W₃MoSe₈ (space group Imm2) ((001)-plane biaxial strain: -1%) was studied in GFN1-xTB (tight binding), where its calculated bandgap energy equals 1.4 eV.
ZrTi₄N₅ (space group Immm) ((001)-plane biaxial strain: -1%) was studied in r2SCAN meta-GGA, where its first-shell N bond distance (max.) equals 2.227 Å and its strain perpendicular to the (001) plane equals 0.665 %.
Within GGA-PBEsol, InGaAl2N4 (space group Pm) (+2.4% biaxial strain in the (010) plane, other dimensions held) is found to have an electron band mass of 0.17 mₑ.
Within DFT-LDA, Cs₄ZrGeCl₁₂ (space group R3̄m) is found to have a calculated bandgap energy of 2.4 eV.